DFT results

rhombohedral zinc thiogallate (R-3m), nanosheet, layer number N = 1 by HSEsol -> calculated minimum direct band gap 2.394 eV
BaHfLa2O6, film with its surfaces parallel to the (001) planes, about 9 Å thick, orientation given in the ordered crystal's axes, with bismuth in place of the outermost lanthanum by r2SCAN+rVV10 -> CBM depth below vacuum 2.33 eV
triclinic Ga3InSe3Te (P1), neutral Se antisite on the Te site (Se_Te) (site 1 of 2), 32-atom supercell by LDA -> calculated HOMO-LUMO gap 0.189 eV
tetragonal Al4CuTi (I4/mmm), Au replacing Cu (Au_Cu), 1 out of 4 by PBEsol -> a-axis lattice constant 6.370 Å, c lattice constant 5.493 Å, ⟨dNN⟩ (dopant site, 10-fold coordination) 2.709 Å, volume change per atom 1.648 %
Sn2GeSi5 (Cm) by PBE -> cell volume per atom 24.4 Å³ per atom
rhombohedral GeSSnTe (R3m), Bi replacing Ge (Bi_Ge), 1 out of 7 by r2SCAN+rVV10 -> calculated maximum gap around the Fermi energy 0.450 eV, calculated HOMO-LUMO gap 0.000 eV
cubic AuCd3 (Pm-3m), (111)-oriented surface, slab thickness = 4.9 Å by PBEsol -> nearest-neighbor distance averaged over all atoms 2.973 Å, height difference between the highest and lowest nuclei in the film 2.581 Å, minimum distance between any two atoms 2.973 Å
MoRu (P-6m2), (11-20) surface, 9.7 Å film by PBE -> electronic density of states near the Fermi level (within about 0.2 eV) 1.066 states/eV per atom